Calculations on C4TaTi4V3 (R3m, no. 160) with DFT (r2SCAN) yield a DOS within ~0.4 eV of E_F of 0.748 states/eV per atom.